Computed values

[r²SCAN+rVV10] amorphous SiO2 with 4.1 Si-CH3 per nm², etch step (*O)3Si(CH3) + HF(g) + NH3(g) → (*O)3SiF + CH4(g) + NH3(g) (HF replacing CH3, with NH3 as the proton's relay), at the Si that starts bonded to O at 1.61, O at 1.64, O at 1.66 and C at 1.84 Å, whose 1.84 Å bond breaks, 1.45 nm² cell (remark: not checked against measurements; may include the release of crowding strain; one patch of a glass that a learned potential made; one site of one small amorphous model): reaction energy from separated reactants to separated products = -1.71 eV, reaction energy from separated reactants to adsorbed products = -2.02 eV, energy to remove the two co-adsorbed product molecules to the gas phase = 0.31 eV
[HSE06-D3(BJ)//r²SCAN+rVV10] a-InGaZnO4 with a surface OH coverage of 6.9 per nm², reaction [C4H9S]* + Ru(tmm)(CO)3 → [C4H9S]Ru(tmm)(CO)2* + CO (Ru(tmm)(CO)3 = tricarbonyl(trimethylenemethane)ruthenium) at a full inhibitor layer of butanethiol (bound by BuSH + OH* → C4H9S* + H2O; 5.2 per nm²), less one molecule per cell,, supercell area of 1.16 nm² (remark: not checked against measurements; one patch of a glass that a learned potential made; the separated products may be too high; the slab has a lower form): reaction energy from the separated reactants to the separated products = 1.19 eV